DFT results

Mo at infinite dilution in C40 TiSi2 was studied in r2SCAN meta-GGA, where its E_sol(Mo_Ti) equals -1.67 eV, its ΔH_sol(Mo on Ti site) at saturation equals -0.26 eV and its volume change per Mo atom substituting for Ti equals -2.9 Å³.